We ran PBEsol on monoclinic ZnAl2ZrN4 (No. 6) (remark: doubtful) and found that its direction-averaged hole mass m_h (harmonic mean) is 2.237 m_e. We ran r2SCAN on SrGeTeS6 (P-31c) and found that its direction-averaged hole mass m_h (harmonic mean) is 1.847 m_e and its energy relative to the ordered P312 structure is 0.042 meV atom⁻¹. We ran PBE on Zn2CdS3 (Cmc21) and found that its direction-averaged hole mass m_h (harmonic mean) is 0.407 m_e. When trigonal Ga2AlP2As (No. 156) is calculated with PBEsol, the direction-averaged hole mass m_h (harmonic mean) is 0.224 m_e, the Hill-averaged shear modulus G_H is 47.44 GPa, the Hill-averaged Young's modulus is 118.8 GPa, the stiffness matrix element C11 is 151.2 GPa and the stiffness matrix element C12 is 47.95 GPa. We ran LDA on trigonal ScAlB2N4 (No. 156) and found that its direction-averaged hole mass m_h (harmonic mean) is 0.750 m_e. When trigonal SnSi3O8 (No. 143) (+3% (0001) biaxial strain, out-of-plane dimension fixed) is calculated with PBEsol, the direction-averaged hole mass m_h (harmonic mean) is 1.570 m_e, the energy relative to the unstrained structure is 6.304 meV atom⁻¹ and the mean in-plane stress (negative in compression) is 2.970 GPa. We ran r2SCAN on LaSiGeTaO8 (I-4m2) (remark: doubtful) and found that its direction-averaged hole mass m_h (harmonic mean) is 1.044 m_e. We ran mBJ on cubic Ba2PbSnO6 (No. 225) (remark: doubtful) and found that its direction-averaged hole mass m_h (harmonic mean) is 1.395 m_e. We ran vdW-DF-cx on a 2D sheet of SnPt2S2Te3Se (+2.4% uniaxial strain along the shortest lattice vector, other dimensions fixed) and found that its direction-averaged hole mass m_h (harmonic mean) is 0.872 m_e. We ran PBEsol on monoclinic Sn3GeO4 (No. 8) and found that its direction-averaged hole mass m_h (harmonic mean) is 1.144 m_e. When willemite-II trisilicon tetranitride (ε = +2.4% along [111], all other strain components zero) is calculated with PBE (remark: doubtful), the direction-averaged hole mass m_h (harmonic mean) is 1.338 m_e and the energy relative to the unstrained structure is 8.814 meV atom⁻¹. When rhombohedral YSc2InN4 (No. 166) (ε = -3.6% along [0001], all other strain components zero) is calculated with optB88-vdW, the direction-averaged hole mass m_h (harmonic mean) is 0.589 m_e. We ran PBE+D3(BJ) on monoclinic In3TeSeS (No. 8) (+2% (100) biaxial strain) and found that its direction-averaged hole mass m_h (harmonic mean) is 0.190 m_e, its energy relative to the unstrained structure is 3.336 meV atom⁻¹ and its mean in-plane stress (negative in compression) is 0.829 GPa. We ran PBEsol on PbMgFeH6 (F-43m) (remark: doubtful) and found that its direction-averaged hole mass m_h (harmonic mean) is 2.537 m_e. When orthorhombic WSi2O6 (No. 21) is calculated with LDA (remark: doubtful: the gap is so narrow that the bands may be inverted), the direction-averaged hole mass m_h (harmonic mean) is 1.182 m_e. When RbLiTa2O6 (Amm2) (-3% biaxial strain in the (001) plane, other dimensions held) is calculated with PBE (remark: doubtful), the direction-averaged hole mass m_h (harmonic mean) is 1.614 m_e.